First-principles data

Calculations on an ordered monolayer of the amine C6H7N (R-NH2 → RNH2*, R = phenyl) on alpha-phase Al2O3 with a clean exposed (0001) plane with r2SCAN+rVV10 on rev-vdW-DF2 geometries (remark: this kind of calculation missed its lab check) yield a surface coverage that minimizes the energy per molecule (out of 2.56, 3.41 and 5.11) of 2.56 molecules/nm².